Calculated properties

formula & symmetry & method & result \\
\hline
Ag$_5$Cl$_2$F$_3$ & C2/m, monoclinic & DFT (r2SCAN) & electric field gradient (EFG) V$_{zz}$ at chlorine nuclei -3.07 ×10²¹ V/m²; asymmetry parameter of the electric field gradient at Cl 0.13; magnitude of the Cl quadrupole coupling constant 6.07 MHz; highest Cl NQR frequency 3.04 MHz \\
Sc$_6$FeRu$_5$ & Immm, orthorhombic & DFT (r2SCAN) & electric field gradient (EFG) V$_{zz}$ at iron nuclei 8.13 ×10²¹ V/m²; asymmetry parameter of the electric field gradient at Fe 0.01 \\
LaIn2Sn & P4/mmm & DFT (r2SCAN) & electric field gradient (EFG) V$_{zz}$ at lanthanum nuclei 1.88 ×10²¹ V/m²; asymmetry parameter of the electric field gradient at La 0.00; magnitude of the La quadrupole coupling constant 9.37 MHz; highest La NQR frequency 2.01 MHz; electric field gradient (EFG) V$_{zz}$ at indium nuclei 9.53 ×10²¹ V/m²; asymmetry parameter of the electric field gradient at In 0.44 \\
Ruddlesden–Popper K$_2$SrTa$_2$O$_7$ & - & DFT (r2SCAN) & electric field gradient (EFG) V$_{zz}$ at potassium nuclei 0.141 ×10²¹ V/m²; asymmetry parameter of the electric field gradient at K 0.00; magnitude of the K quadrupole coupling constant 0.206 MHz; highest K NQR frequency 0.103 MHz; electric field gradient (EFG) V$_{zz}$ at strontium nuclei 1.06 ×10²¹ V/m²; asymmetry parameter of the electric field gradient at Sr 0.00 \\
AA-stacked graphite (carbon) & - & r²SCAN+rVV10 & electric field gradient (EFG) V$_{zz}$ at carbon nuclei 2.50 ×10²¹ V/m²; asymmetry parameter of the electric field gradient at C 0.00 \\
Ni5Zn2AlB2 & P4/mbm & DFT (r2SCAN) & electric field gradient (EFG) V$_{zz}$ at zinc nuclei -0.72 ×10²¹ V/m²; asymmetry parameter of the electric field gradient at Zn 0.76; magnitude of the Zn quadrupole coupling constant 2.12 MHz; highest Zn NQR frequency 0.584 MHz; electric field gradient (EFG) V$_{zz}$ at aluminum nuclei 0.07 ×10²¹ V/m²; asymmetry parameter of the electric field gradient at Al 0.00 \\
La$_2$Rh$_3$AgSb$_4$ & P$\bar{4}$m2, tetragonal & DFT (r2SCAN) & electric field gradient (EFG) V$_{zz}$ at lanthanum nuclei -2.25 ×10²¹ V/m²; asymmetry parameter of the electric field gradient at La 0.53; magnitude of the La quadrupole coupling constant 11.2 MHz; highest La NQR frequency 2.33 MHz; electric field gradient (EFG) V$_{zz}$ at silver nuclei -1.22 ×10²¹ V/m²; asymmetry parameter of the electric field gradient at Ag 0.00 \\
MnTe2 & R-3m & r²SCAN+rVV10 & electric field gradient (EFG) V$_{zz}$ at manganese nuclei -0.27 ×10²¹ V/m²; asymmetry parameter of the electric field gradient at Mn 0.01; magnitude of the Mn quadrupole coupling constant 2.18 MHz; highest Mn NQR frequency 0.655 MHz; electric field gradient (EFG) V$_{zz}$ at tellurium nuclei -2.83 ×10²¹ V/m²; asymmetry parameter of the electric field gradient at Te 0.00 \\
Pd3Cu2Au7 & Fmmm & DFT (r2SCAN) & electric field gradient (EFG) V$_{zz}$ at copper nuclei 0.74 ×10²¹ V/m²; asymmetry parameter of the electric field gradient at Cu 0.14; magnitude of the Cu quadrupole coupling constant 3.93 MHz; highest Cu NQR frequency 1.97 MHz \\
perovskite RbMnF3 & Pm-3m & r²SCAN+U & electric field gradient (EFG) V$_{zz}$ at rubidium nuclei 0.00 ×10²¹ V/m²; electric field gradient (EFG) V$_{zz}$ at manganese nuclei 0.00 ×10²¹ V/m²; electric field gradient (EFG) V$_{zz}$ at fluorine nuclei 6.41 ×10²¹ V/m²; asymmetry parameter of the electric field gradient at F 0.00 \\
Ca$_2$Au$_4$Zn$_3$In & P$\bar{4}$m2, tetragonal & DFT (r2SCAN) & electric field gradient (EFG) V$_{zz}$ at calcium nuclei 1.38 ×10²¹ V/m²; asymmetry parameter of the electric field gradient at Ca 0.07; magnitude of the Ca quadrupole coupling constant 1.36 MHz; highest Ca NQR frequency 0.291 MHz; electric field gradient (EFG) V$_{zz}$ at indium nuclei -7.34 ×10²¹ V/m²; asymmetry parameter of the electric field gradient at In 0.00 \\
langasite-type STGS & - & DFT (r2SCAN) & electric field gradient (EFG) V$_{zz}$ at strontium nuclei 2.73 ×10²¹ V/m²; asymmetry parameter of the electric field gradient at Sr 0.53; magnitude of the Sr quadrupole coupling constant 20.2 MHz; highest Sr NQR frequency 3.28 MHz; electric field gradient (EFG) V$_{zz}$ at gallium nuclei -6.11 ×10²¹ V/m²; asymmetry parameter of the electric field gradient at Ga 0.01 \\
KHIBr & Pm, monoclinic & r²SCAN+rVV10 & electric field gradient (EFG) V$_{zz}$ at bromine nuclei 49.2 ×10²¹ V/m²; asymmetry parameter of the electric field gradient at Br 0.06; magnitude of the Br quadrupole coupling constant 367 MHz; highest Br NQR frequency 184 MHz \\
ZnCrP$_2$O$_7$ & P$\bar{1}$, triclinic & r²SCAN+U & electric field gradient (EFG) V$_{zz}$ at zinc nuclei 5.72 ×10²¹ V/m²; asymmetry parameter of the electric field gradient at Zn 0.49; magnitude of the Zn quadrupole coupling constant 16.9 MHz; highest Zn NQR frequency 4.85 MHz; electric field gradient (EFG) V$_{zz}$ at chromium nuclei 1.43 ×10²¹ V/m²; asymmetry parameter of the electric field gradient at Cr 0.60 \\
LaMnNiC2 & I-4m2 & DFT (r2SCAN) & electric field gradient (EFG) V$_{zz}$ at carbon nuclei -1.01 ×10²¹ V/m²; asymmetry parameter of the electric field gradient at C 0.39 \\
Li$_2$TlNbS$_4$ & I$\bar{4}$2m, tetragonal & DFT (r2SCAN) & electric field gradient (EFG) V$_{zz}$ at niobium nuclei -3.20 ×10²¹ V/m²; asymmetry parameter of the electric field gradient at Nb 0.00; magnitude of the Nb quadrupole coupling constant 24.7 MHz; highest Nb NQR frequency 4.12 MHz; electric field gradient (EFG) V$_{zz}$ at sulfur nuclei -0.59 ×10²¹ V/m²; asymmetry parameter of the electric field gradient at S 0.95 \\
SrGaSn & P$\bar{6}$m2, hexagonal & DFT (r2SCAN) & electric field gradient (EFG) V$_{zz}$ at strontium nuclei 1.82 ×10²¹ V/m²; asymmetry parameter of the electric field gradient at Sr 0.00; magnitude of the Sr quadrupole coupling constant 13.4 MHz; highest Sr NQR frequency 2.23 MHz; electric field gradient (EFG) V$_{zz}$ at gallium nuclei -1.00 ×10²¹ V/m²; asymmetry parameter of the electric field gradient at Ga 0.00 \\
Au$_2$Zn & Immm, orthorhombic & DFT (r2SCAN) & electric field gradient (EFG) V$_{zz}$ at zinc nuclei 1.45 ×10²¹ V/m²; asymmetry parameter of the electric field gradient at Zn 0.50; magnitude of the Zn quadrupole coupling constant 4.28 MHz; highest Zn NQR frequency 1.23 MHz \\
C$_{16}$H$_{26}$Co$_2$O$_4$P$_2$ & P$\bar{1}$, triclinic & r²SCAN+rVV10 & electric field gradient (EFG) V$_{zz}$ at cobalt nuclei -9.92 ×10²¹ V/m²; asymmetry parameter of the electric field gradient at Co 0.91; magnitude of the Co quadrupole coupling constant 101 MHz; highest Co NQR frequency 19.7 MHz; electric field gradient (EFG) V$_{zz}$ at phosphorus nuclei -6.76 ×10²¹ V/m²; asymmetry parameter of the electric field gradient at P 0.08 \\
K$_6$TeCl$_4$ & Cmcm, orthorhombic & r²SCAN+rVV10 & electric field gradient (EFG) V$_{zz}$ at tellurium nuclei -13.6 ×10²¹ V/m²; asymmetry parameter of the electric field gradient at Te 0.03 \\
InGa$_2$MoO$_6$ & C2/c, monoclinic & r²SCAN+U & electric field gradient (EFG) V$_{zz}$ at indium nuclei 5.96 ×10²¹ V/m²; asymmetry parameter of the electric field gradient at In 0.81; magnitude of the In quadrupole coupling constant 111 MHz; highest In NQR frequency 17.5 MHz; electric field gradient (EFG) V$_{zz}$ at gallium nuclei -4.24 ×10²¹ V/m²; asymmetry parameter of the electric field gradient at Ga 0.57 \\
Sm2Ta2O7Cl2 & C2/m & DFT (r2SCAN) & electric field gradient (EFG) V$_{zz}$ at tantalum nuclei 14.6 ×10²¹ V/m²; asymmetry parameter of the electric field gradient at Ta 0.06; magnitude of the Ta quadrupole coupling constant 1121 MHz; highest Ta NQR frequency 240 MHz; electric field gradient (EFG) V$_{zz}$ at chlorine nuclei 3.55 ×10²¹ V/m²; asymmetry parameter of the electric field gradient at Cl 0.94 \\
Ca6ZnGa & I4/mmm & DFT (r2SCAN) & electric field gradient (EFG) V$_{zz}$ at zinc nuclei -1.60 ×10²¹ V/m²; asymmetry parameter of the electric field gradient at Zn 0.00; magnitude of the Zn quadrupole coupling constant 4.72 MHz; highest Zn NQR frequency 1.42 MHz; electric field gradient (EFG) V$_{zz}$ at gallium nuclei 1.20 ×10²¹ V/m²; asymmetry parameter of the electric field gradient at Ga 0.00 \\
KNa$_2$BiI$_6$ & C2, monoclinic & r²SCAN+rVV10 & electric field gradient (EFG) V$_{zz}$ at potassium nuclei 0.68 ×10²¹ V/m²; asymmetry parameter of the electric field gradient at K 0.06; magnitude of the K quadrupole coupling constant 0.986 MHz; highest K NQR frequency 0.493 MHz; electric field gradient (EFG) V$_{zz}$ at bismuth nuclei -6.11 ×10²¹ V/m²; asymmetry parameter of the electric field gradient at Bi 0.08 \\
Au2Al2Sn & P63/mmc & DFT (r2SCAN) & electric field gradient (EFG) V$_{zz}$ at aluminum nuclei -0.67 ×10²¹ V/m²; asymmetry parameter of the electric field gradient at Al 0.00; magnitude of the Al quadrupole coupling constant 2.37 MHz; highest Al NQR frequency 0.711 MHz; electric field gradient (EFG) V$_{zz}$ at tin nuclei 9.44 ×10²¹ V/m²; asymmetry parameter of the electric field gradient at Sn 0.00 \\
Ta$_4$ZnGeC$_2$ & P$\bar{6}$m2, hexagonal & DFT (r2SCAN) & electric field gradient (EFG) V$_{zz}$ at zinc nuclei -8.55 ×10²¹ V/m²; asymmetry parameter of the electric field gradient at Zn 0.00; magnitude of the Zn quadrupole coupling constant 25.2 MHz; highest Zn NQR frequency 7.57 MHz; electric field gradient (EFG) V$_{zz}$ at germanium nuclei -11.4 ×10²¹ V/m²; asymmetry parameter of the electric field gradient at Ge 0.00 \\
SrMg$_2$Zn$_3$ & Cmcm, orthorhombic & DFT (r2SCAN) & electric field gradient (EFG) V$_{zz}$ at strontium nuclei 0.09 ×10²¹ V/m²; asymmetry parameter of the electric field gradient at Sr 0.14; magnitude of the Sr quadrupole coupling constant 0.649 MHz; highest Sr NQR frequency 0.108 MHz; electric field gradient (EFG) V$_{zz}$ at magnesium nuclei 0.32 ×10²¹ V/m²; asymmetry parameter of the electric field gradient at Mg 0.70 \\
Ag2AuSn4 & C2/m & DFT (r2SCAN) & electric field gradient (EFG) V$_{zz}$ at silver nuclei 1.14 ×10²¹ V/m²; asymmetry parameter of the electric field gradient at Ag 0.38 \\
BaPdAuGaSn & P4/nmm & DFT (r2SCAN) & electric field gradient (EFG) V$_{zz}$ at barium nuclei 0.62 ×10²¹ V/m²; asymmetry parameter of the electric field gradient at Ba 0.00; magnitude of the Ba quadrupole coupling constant 3.51 MHz; highest Ba NQR frequency 1.76 MHz; electric field gradient (EFG) V$_{zz}$ at palladium nuclei 10.5 ×10²¹ V/m²; asymmetry parameter of the electric field gradient at Pd 0.00 \\
6H-perovskite Ba$_3$LaRu$_2$O$_9$ & - & DFT (r2SCAN) & electric field gradient (EFG) V$_{zz}$ at lanthanum nuclei -8.89 ×10²¹ V/m²; asymmetry parameter of the electric field gradient at La 0.00; magnitude of the La quadrupole coupling constant 44.3 MHz; highest La NQR frequency 9.49 MHz; electric field gradient (EFG) V$_{zz}$ at ruthenium nuclei -10.1 ×10²¹ V/m²; asymmetry parameter of the electric field gradient at Ru 0.07 \\
CaSnS3 & P21/c & r²SCAN+rVV10 & electric field gradient (EFG) V$_{zz}$ at calcium nuclei -1.96 ×10²¹ V/m²; asymmetry parameter of the electric field gradient at Ca 0.89; magnitude of the Ca quadrupole coupling constant 1.94 MHz; highest Ca NQR frequency 0.380 MHz; electric field gradient (EFG) V$_{zz}$ at tin nuclei -8.55 ×10²¹ V/m²; asymmetry parameter of the electric field gradient at Sn 0.88 \\
YPaV$_2$O$_8$ & I$\bar{4}$m2, tetragonal & DFT (r2SCAN) & electric field gradient (EFG) V$_{zz}$ at yttrium nuclei 2.15 ×10²¹ V/m²; asymmetry parameter of the electric field gradient at Y 0.00 \\